{"formula": "gaseous Cr(CO)4(PMe3)⁺", "case": "quartet, cation of: tetracarbonyl(trimethylphosphine)chromium", "xc": "PBE0-D3(BJ)//ωB97X-D3(BJ)", "remark": "a ground state's spin is unsure", "E_elec(S = 1/2) − E_elec(S = 3/2) [eV]": 0.01}